Calculated properties

* Si: silicon with 2 C and 1 O added, and 1 Si removed, structure 22f182: PBEsol energy relative to the starting structure -0.16 eV